{"compound": "low-density amorphous InGaZnO4 (5.24 g/cm³)", "system": "Zn atom (bonded to 3 O at 1.86 to 1.91 Å), undefected host, quenched structure no. 8", "method": "LAK on r2SCAN geometries", "remark": "such values missed their lab check; a learned potential made the glass", "⁶⁷Zn NQCC (C_Q) [MHz]": 55.0}